Computed values

r²SCAN on HSE06 geometries gives the Ge_{Al}-Zr_{Al} complex in AlN (charge -1, spin 1/2, about Cs symmetry, nucleus: Al with 4 N at 1.87 to 1.90 Å, 3.01 Å from the atom with the most spin, mean of 2 alike) a quadrupole coupling constant C_Q(²⁷Al) of -2.70 MHz and a spin density integrated over the atom's Voronoi cell of 0.026 electrons.

HSE06 predicts that the Hf_{Al}-Zn_{Al} complex in alpha-Al2O3 (charge -1, spin 1/2, about C1 symmetry, nucleus: Al with 6 O at 1.85 to 2.00 Å, 3.52 Å from the atom with the most spin) has a quadrupole coupling constant C_Q(²⁷Al) of -5.27 MHz, a quadrupole asymmetry parameter of 0.40, a spin density integrated over the atom's Voronoi cell of 0.005 electrons, a l = 0 projected spin population in the atom's PAW sphere of 0.003 electrons, a p-orbital spin population in the atom's PAW sphere of 0.002 electrons and a N_d↑ − N_d↓ in the atom's PAW sphere of 0.001 electrons.